Simulation summary

1. ZnAg2Ba2O2Te2 (space group I4/mmm, no. 139), constrained to the Ba2Ag2ZnO2Se2 lattice: HSE06 computed lowest direct band-gap energy E_dir 1.288 eV
2. ordered In0.5Ga0.5P0.25Sb0.75 (space group P3m1, no. 156), under an applied pressure of 6 GPa: OFR2 volume per atom 26.5 Å³ per atom